gaseous ZrH2, name: zirconium dihydride
functional: G0W0@ωB97X-D3(BJ)//ωB97X-D3(BJ)
remark: not checked against measurements
binding energy of the occupied level numbered 1 from the HOMO, degenerate sets counted once: 7.1 eV
binding energy of the occupied level numbered 2 from the HOMO, degenerate sets counted once: 7.3 eV
binding energy of the occupied level numbered 3 from the HOMO, degenerate sets counted once: 9.8 eV
binding energy of the occupied level numbered 4 from the HOMO, degenerate sets counted once: 10.6 eV
binding energy of the occupied level numbered 5 from the HOMO, degenerate sets counted once: 10.7 eV
binding energy of the occupied level numbered 6 from the HOMO, degenerate sets counted once: 36.2 eV